DFT results

crystal	symmetry	system	functional	wavenumber of the lowest-lying optical phonon at the Brillouin zone centre (negative if imaginary) [cm-1]
GaAl3N4	#115	-1.2% (110) biaxial strain	PBEsol	183.1